Computed values

| Formula | Symmetry | Method | Result |
|---|---|---|---|
| BaCaSi | Pnma | r²SCAN | crystal density 3.45 g cm⁻³; ΔE vs. competing phases -39 meV per atom; crystal binding energy relative to isolated atoms 3.47 eV atom⁻¹ |
| Na$_5$Al$_3$Cr$_2$O$_{10}$ | C2/m | r²SCAN+U | total magnetic moment per atom 0.0 μB per atom |
| PaNSe | R$\bar{3}$m | r²SCAN+rVV10 | formation energy per atom -1.9 eV atom⁻¹ |
| potassium metaphosphate | P2$_1$/c | HSE06 | calculated electronic band gap 7.3 eV |